Computed values

According to GGA-PBEsol, hexagonal Ti6CoIn2 [P-62m] has a density of states within about 0.4 eV of the Fermi level of 1.264 states/eV per atom. According to HISS, cubic ScPdCuSn [F-43m] has a density of states within about 0.4 eV of the Fermi level of 0.216 states/eV per atom. At the r²SCAN level, Ni substituting for Cu in Fe3Rh4Cu [P4/mmm] (1 in 4) shows a density of states within about 0.4 eV of the Fermi level of 0.467 states/eV per atom, a spin polarisation near the Fermi level of -45.05 %, a net spin moment of the cell of 56.52 μB and a largest spin moment on one atom of 3.478 μB. According to GGA-PBEsol, As substituting for Co in Ta2Co [I4/mcm] (1 in 8) has a density of states within about 0.4 eV of the Fermi level of 0.908 states/eV per atom. At the LDA level, Ti3Se [I-4] shows a density of states within about 0.4 eV of the Fermi level of 0.921 states/eV per atom. At the HSE06 level, a neutral vacant selenium site (site 2 of 6) in a sheet of PdZrWSe6 (calculated in a cell of 27 atoms) shows a density of states within about 0.4 eV of the Fermi level of 0.068 states/eV per atom. At the GGA-PBEsol level, a molybdenum atom occupying a palladium lattice site in L12 VPd3 (1 out of 24) shows a density of states within about 0.4 eV of the Fermi level of 1.059 states/eV per atom, a spin polarisation near the Fermi level of 52.73 %, a net spin moment of the cell of 6.583 μB and a largest spin moment on one atom of 1.203 μB. At the HSE06 level, a neutral vacant calcium site in tetragonal Ca2MgZn4Ge3 [P-4m2] (calculated in a cell of 30 atoms) shows a density of states within about 0.4 eV of the Fermi level of 0.213 states/eV per atom. According to GGA-PBEsol, a titanium atom occupying an yttrium lattice site in orthorhombic YTaN2 [Pnma] (1 out of 8) has a density of states within about 0.4 eV of the Fermi level of 0.265 states/eV per atom. At the rVV10 level, a neutral indium antisite on the palladium site (site 1 of 4) in tetragonal Pd9CuIn2 [P4/mmm] (calculated in a cell of 24 atoms) shows a density of states within about 0.4 eV of the Fermi level of 0.755 states/eV per atom. At the r²SCAN level, Pd4Ni4SnGe3 [Fmm2] shows a density of states within about 0.4 eV of the Fermi level of 0.248 states/eV per atom and an energy of mixing from PdNiSn and PdNiGe in the P21/m structure of 22.98 meV/atom. According to AM05, tetragonal ordered MgIn4.5Ga0.5 [P4/mmm] has a density of states within about 0.4 eV of the Fermi level of 0.429 states/eV per atom. At the rev-vdW-DF2 level, rhombohedral Hf6ZrCN6 [R3m] shows a density of states within about 0.4 eV of the Fermi level of 0.285 states/eV per atom. At the SOGGA11 level, hexagonal Cu5In [P-62m] shows a density of states within about 0.4 eV of the Fermi level of 0.285 states/eV per atom. According to HSE06, Ti10Ga6N [P-31m] has a density of states within about 0.4 eV of the Fermi level of 0.619 states/eV per atom. At the GGA-PBEsol level, a neutral nickel antisite on the titanium site in tetragonal TiNi2Ga [P4/mmm] (calculated in a cell of 32 atoms) shows a density of states within about 0.4 eV of the Fermi level of 0.748 states/eV per atom. According to GGA-PBEsol, tetragonal Sc2HfRh9 [P4/mmm] has a density of states within about 0.4 eV of the Fermi level of 0.936 states/eV per atom. At the GGA-PBEsol level, tetragonal CeIrIn5 [P4/mmm] shows a density of states within about 0.4 eV of the Fermi level of 1.130 states/eV per atom, a spin polarisation near the Fermi level of 38.28 % and a largest spin moment on one atom of 0.588 μB. According to r²SCAN-L, La substituting for Sr in SrSb2 [P21/m] (1 in 8) has a density of states within about 0.4 eV of the Fermi level of 0.324 states/eV per atom. At the GGA-PBEsol level, a silver atom occupying a ruthenium lattice site (site 2 of 3) in rhombohedral V2Mn3Ru3 [R3m] (1 out of 12) (remark: doubtful) shows a density of states within about 0.4 eV of the Fermi level of 0.912 states/eV per atom, a spin polarisation near the Fermi level of 43.10 %, a net spin moment of the cell of 27.09 μB and a largest spin moment on one atom of 3.072 μB. According to LDA, an oxygen atom occupying a nitrogen lattice site in tetragonal U2N2Te [I4/mmm] (1 out of 10) has a density of states within about 0.4 eV of the Fermi level of 1.849 states/eV per atom, a spin polarisation near the Fermi level of 81.63 %, a net spin moment of the cell of 20.87 μB and a largest spin moment on one atom of 1.558 μB. At the r²SCAN level, tetragonal CaCu9Cd2 [P4/mbm] shows a density of states within about 0.4 eV of the Fermi level of 0.338 states/eV per atom. According to GGA-PBEsol, orthorhombic NbW3C4 [Fmm2] has a density of states within about 0.4 eV of the Fermi level of 0.377 states/eV per atom, a shear modulus (Hill average) of 244.2 GPa, a Young's modulus (Hill average) of 601.5 GPa, a highest zone-centre vibration of the computed cell of 669.1 cm⁻¹, an energy of mixing from WC and NbC in the P-6m2 structure of 3.604 meV/atom and a Poisson's ratio (Hill average) of 0.232. At the r²SCAN+SOC level, Ag4CuIn [P3m1] shows a density of states within about 0.4 eV of the Fermi level of 0.268 states/eV per atom.